Computed values

## amorphous SiO2 surface bearing 4.1 OH groups per nm², reaction butanal → C4H8O* (in which the surface's O-Si bond parts), surface cell area 1.45 nm²
optB88-vdW//r2SCAN+rVV10 results
remark: r2SCAN+rVV10 missed its lab check on barriers; one patch of a glass that a learned potential made; the slab has a lower form
activation barrier (from the adsorbed state): 1.96 eV
transition-state energy (relative to the separated reactants): 0.60 eV

## clean silicon (001) 2×1 surface with SB steps of the rebonded type, reaction SiH4(g) → SiH3* + H* (dissociative adsorption) at two neighbouring rebonded atoms at a step's foot (bare Si and bare Si), 4.73 nm² supercell
r2SCAN+rVV10 results
remark: this method missed its lab check on barriers; the steps were kept buckled, though a level form with spins is lower in some methods
activation barrier (from the adsorbed state): 0.15 eV
transition-state energy (relative to the separated reactants): -0.29 eV